Computed values

formula  system  functional  remark  result
amorphous Si3N4 surface with 4.3 NH2 nm⁻² and 4.3 NH nm⁻²  reaction RuO4 → RuO4* (in which the surface's Si-N bond parts) at a full inhibitor layer of HCOOH (bound by HCOOH + NH2* → CHO2* + NH3; 4.3 per nm²), less one molecule per cell,, 1.16 nm² slab cell, gas phase at 10 Pa  transition-state theory on optB88-vdW//r2SCAN+rVV10  not checked against measurements; a higher saddle may lie on the way; from a constrained structure, not a true saddle; its edge-sharing tetrahedra may be unusually reactive; one patch of a glass that a learned potential made; other bonds change too; the product can fall back, so it assumes a further step that takes 1 s; the slab has a lower form; with estimated vibrations  log₁₀ of the net reaction rate per surface site (s⁻¹) at 150 °C, side reactions ignored -23.5; log₁₀ of the net reaction rate per surface site (s⁻¹) at 250 °C, side reactions ignored -18.9; log₁₀ of the net reaction rate per surface site (s⁻¹) at 350 °C, side reactions ignored -16.9
a-SiO2 (4.1 OH/nm²)  reaction MoF6 → MoF5* + F* at a full inhibitor layer of (dimethylamino)trimethylsilane (bound by SiMe3(NMe2) + H* → SiC3H9* + C2H7N; 2.8 per nm²), less one molecule per cell,, 1.45 nm² slab cell, gas phase at 10 Pa  transition-state theory on optB88-vdW//r2SCAN+rVV10  not checked against measurements; an unconfirmed saddle; one patch of a glass that a learned potential made; the product can fall back, so it assumes a further step that takes 1 s; the slab has a lower form; with estimated vibrations  log₁₀ of the net reaction rate per surface site (s⁻¹) at 250 °C, side reactions ignored -6.4; log₁₀ of the net reaction rate per surface site (s⁻¹) at 400 °C, side reactions ignored -7.9; log₁₀ of the net reaction rate per surface site (s⁻¹) at 550 °C, side reactions ignored -8.9
bare ruthenium(0001)  reaction RuCpEt(CO)2 → Ru(C5H5)Et(CO)* + CO* (RuCpEt(CO)2 = dicarbonyl(cyclopentadienyl)(ethyl)ruthenium) at a full inhibitor layer of butanethiol (bound by BuSH → C4H9S* + ½ H2; 5.7 per nm²), less one molecule per cell,, 1.57 nm² slab cell, gas phase at 10 Pa  transition-state theory on rev-vdW-DF2//r2SCAN+rVV10  not checked against measurements; from a constrained structure, not a true saddle; the inhibitors move aside, over an unknown barrier; the product can fall back, so it assumes a further step that takes 1 s; the top may be a constrained point on the way into the layer; with estimated vibrations  log₁₀ of the net reaction rate per surface site (s⁻¹) at 150 °C, side reactions ignored -15.7; log₁₀ of the net reaction rate per surface site (s⁻¹) at 250 °C, side reactions ignored -13.2; log₁₀ of the net reaction rate per surface site (s⁻¹) at 350 °C, side reactions ignored -12.3
a-Al2O3 (7.2 OH/nm²)  reaction Mo(CO)6 → Mo(CO)5* + CO at a full inhibitor layer of (dimethylamino)trimethylsilane (bound by SiMe3(NMe2) + H* → SiC3H9* + C2H7N; 2.7 per nm²), 1.11 nm² slab cell, gas phase at 10 Pa  transition-state theory on HSE06-D3(BJ)//r2SCAN+rVV10  not checked against measurements; from a constrained structure, not a true saddle; one patch of a glass that a learned potential made; the separated products may be too high; the slab has a lower form; with estimated vibrations  log₁₀ of the net reaction rate per surface site (s⁻¹) at 150 °C, side reactions ignored -20.1; log₁₀ of the net reaction rate per surface site (s⁻¹) at 250 °C, side reactions ignored -16.3; log₁₀ of the net reaction rate per surface site (s⁻¹) at 350 °C, side reactions ignored -13.7
a-HfO2 (6.7 OH/nm²)  reaction O-H* + HfCl4 → O-HfCl3* + HCl at a full inhibitor layer of 2,2,6,6-tetramethyl-3,5-heptanedione (enol) (bound by Hthd + OH* → C11H19O2* + H2O; 1.7 per nm²), 1.19 nm² slab cell, gas phase at 10 Pa  transition-state theory on HSE06-D3(BJ)//r2SCAN+rVV10  not checked against measurements; a surface atom is drawn up, over an unknown barrier; an unconfirmed saddle; one patch of a glass that a learned potential made; with estimated vibrations  log₁₀ of the net reaction rate per surface site (s⁻¹) at 150 °C, side reactions ignored -6.2; log₁₀ of the net reaction rate per surface site (s⁻¹) at 250 °C, side reactions ignored -5.2; log₁₀ of the net reaction rate per surface site (s⁻¹) at 350 °C, side reactions ignored -4.6
bare tungsten(110)  reaction [C2H5O]* + Ru(EtCp)2 → EtCp* + [C2H5O]Ru(EtCp) (Ru(EtCp)2 = bis(ethylcyclopentadienyl)ruthenium) at a full inhibitor layer of ethanol (bound by EtOH → C2H5O* + ½ H2; 6.7 per nm²), 1.48 nm² slab cell, gas phase at 10 Pa  transition-state theory on optB88-vdW//r2SCAN+rVV10  not checked against measurements; an inhibitor lifts off the surface, over an unknown barrier; from a constrained structure, not a true saddle; the final products' energy is unknown; with estimated vibrations  log₁₀ of the net reaction rate per surface site (s⁻¹) at 150 °C, side reactions ignored -53.1; log₁₀ of the net reaction rate per surface site (s⁻¹) at 250 °C, side reactions ignored -43.3; log₁₀ of the net reaction rate per surface site (s⁻¹) at 350 °C, side reactions ignored -36.6
clean TiN(100)  reaction [C2H3O2]* + Mo(NMe2)4 → NMe2* + [C2H3O2]Mo(NMe2)3* (Mo(NMe2)4 = tetrakis(dimethylamido)molybdenum) at a full inhibitor layer of acetic acid (bound by AcOH → C2H3O2* + ½ H2; 5.6 per nm²), 1.78 nm² slab cell, gas phase at 10 Pa  transition-state theory on r2SCAN+rVV10  not checked against measurements; from a constrained structure, not a true saddle; its electronic state is in doubt; the final products' energy is unknown; with estimated vibrations  log₁₀ of the net reaction rate per surface site (s⁻¹) at 150 °C, side reactions ignored -41.8; log₁₀ of the net reaction rate per surface site (s⁻¹) at 250 °C, side reactions ignored -35.1; log₁₀ of the net reaction rate per surface site (s⁻¹) at 350 °C, side reactions ignored -30.5